Calculated properties

- TiTaWAg (space group No. 99): MACE-MPA-0 (machine-learned potential) lowest zone-center optical phonon frequency (negative if imaginary) 101.5 cm-1
- Cs2CdTe2 (space group No. 72): GGA-PBEsol (remark: doubtful) hole conductivity effective mass (directional harmonic mean) 1.146 m_e